First-principles data

rev-vdW-DF2 predicts that an ultrathin sheet of titanium tin sulfide TiSn2S6 [P-31m] (1-layer) has a formation energy of -0.68 eV/atom.

WC predicts that the (100) facet of CrPtNi3 intermetallic [C2/m] (film thickness 19.0 Å) (remark: doubtful: it includes the strain energy of another functional's geometry) has a surface energy of 2.68 J/m2.

PBEsol predicts that the neutral bismuth self-interstitial in CaLa2CoBi intermetallic [P4/mmm] (30-atom supercell, elemental reference states) has a formation energy of 1.42 eV.

r2SCAN gives a neutral Co vacancy in Na2AuCoO4 [Amm2] (32-atom cell) (remark: not the ground state) a net spin moment of the cell of 9 μB and a largest spin moment on one atom of 1.930 μB.

r2SCAN gives PdPtCuAl intermetallic [Fmmm] a transverse speed of sound in a polycrystal of 2.355 km/s and an elastic Debye temperature of 329.7 K.

r2SCAN predicts that the (100) surface of Mn2Pd6Ag [C2/m] (12.3 Å film) (remark: not the ground state) has a mean distance to the nearest neighbour of 2.681 Å, a distance between the film's outermost nuclei of 10.87 Å and a shortest distance between two atoms of 2.622 Å.

HSEsol predicts that the (110) facet of MnCo2Ga3 intermetallic [P4/mmm] (film thickness 5.9 Å) has a largest spin moment on one atom of 4.089 μB.

PET-OMat-S (machine-learned potential) gives Fe6Co2PtNi [P4mm] a shear modulus (Hill average) of 70.86 GPa, a Young's modulus (Hill average) of 186.5 GPa, an elastic constant C11 of 234.7 GPa, an elastic constant C12 of 130.5 GPa, an elastic constant C13 of 145.0 GPa and an elastic constant C33 of 208.3 GPa.

N12 gives Ti2Ag3 [I4/mmm] a density of states within about 0.4 eV of the Fermi level of 1.172 states/eV per atom, a spin polarisation near the Fermi level of 4.36 % and a largest spin moment on one atom of 0.380 μB.

r2SCAN gives lithium on the lead site (site 1 of 2) in magnesium lead selenide MgPb4Se5 [C2/m] (1 in every 12 substituted) (remark: doubtful) a substitution energy of -0.49 eV.

vdW-DF2 gives the cobalt platinum nickel silicide CoPt2Ni2Si4 [P3m1] a density of states within about 0.2 eV of the Fermi level of 0.460 states/eV per atom.

PBEsol predicts that aluminum on the cadmium site (site 3 of 3) in cadmium mercury zinc sulfide Cd3HgZn4S8 [Pm] (1 in every 6 substituted) has a substitution energy of -0.39 eV.

MS-PBEl predicts that Ga substituting for Cd (site 4 of 4) in Cd4ZnS5 [Cm] (1 in 12) has a calculated widest gap near the Fermi level of 1.365 eV and a calculated gap between filled and empty levels of 0.000 eV.

HSE06 predicts that a neutral Mg vacancy (12-fold site) in CaMg6Zn6 [P6/mmm] (39-atom cell, from the pure elements) (remark: doubtful: it includes the strain energy of another functional's geometry) has a formation energy of 0.47 eV.

r2SCAN+D3(BJ) gives As substituting for Se (site 1 of 3) in Ga8Se3S5 [P1] (1 in 6) (remark: doubtful) a substitution energy of 1.92 eV.

r2SCAN gives the (100) facet of CaPd4Bi2 intermetallic [P4_2/mnm] (film thickness 8.0 Å) a work function of 3.55 eV.

PBEsol predicts that Cu2SiSe3 [Imm2] has a density of states within about 0.4 eV of the Fermi level of 0.149 states/eV per atom.

PBEsol predicts that a neutral iron vacancy (site 2 of 2) in Fe3Co5 intermetallic [R-3m] (supercell of 32 atoms) has a density of states within about 0.4 eV of the Fermi level of 0.952 states/eV per atom, a spin polarisation near the Fermi level of -64.68 %, a net spin moment of the cell of 63.65 μB and a largest spin moment on one atom of 2.742 μB.

r2SCAN predicts that RhNbO4 [P2/c] has a hole mass (harmonic mean over directions) of 1.526 m_e.

PBEsol predicts that the (001) facet of strontium osmium oxide SrOsO3 [C2/m] (film thickness 4.1 Å) has an electron affinity of 3.93 eV.

HSE12s predicts that the (001) surface of K2MgH4 [I4/mmm] (13.4 Å film) has an ionization potential of 4.20 eV.

HSE06 gives a neutral Sn interstitial in PbCdSn2Se4 [Pm] (32-atom cell) (remark: doubtful: the cells may differ in a second way, such as a distortion that only some of them made, so their differences needn't come from the stated change) a calculated widest gap near the Fermi level of 0.339 eV and a calculated gap between filled and empty levels of 0.339 eV.

PBEsol predicts that YPt4Ge [Pmma] has a lowest optical phonon at the zone centre (negative if imaginary) of 47.37 cm⁻¹.

HSE06 gives MgMo4Ir5 intermetallic [P4/mmm] a density of states within about 0.2 eV of the Fermi level of 0.408 states/eV per atom.

PET-OMat-S (machine-learned potential) gives a neutral germanium vacancy in Ge1 La2 Ni2 Si1 [P-6m2] (24-atom supercell, elemental reference states) a formation energy of 2.44 eV.

HSE06 gives B20 NiSi [P213] a density of states within about 0.4 eV of the Fermi level of 0.250 states/eV per atom.

PET-OMat-S (machine-learned potential) predicts that zirconium on the yttrium site in Mg3Y3Ir2Zn intermetallic [P31m] (1 in every 9 substituted) has a substitution energy of 0.37 eV.

r2SCAN predicts that the nickel tin antimonide Ni2SnSb [P-6m2] has a calculated band gap of 0.00 eV.

MVS gives tungsten on the aluminum site in CaTi2O4-type MgAl2O4 (1 in every 12 substituted) a net spin moment of the cell of 3.03 μB and a largest spin moment on one atom of 2.265 μB.

HSE12s gives the titanium telluride Ti3Te2 [I4/mmm] a density of states within about 0.4 eV of the Fermi level of 0.581 states/eV per atom.

r2SCAN gives a neutral indium vacancy in AgIn2 intermetallic [Fm-3m] (supercell of 24 atoms) a density of states within about 0.4 eV of the Fermi level of 0.354 states/eV per atom.

r2SCAN gives the barium indium tin hydride BaInSnH [P3m1] a formation energy of -0.59 eV/atom.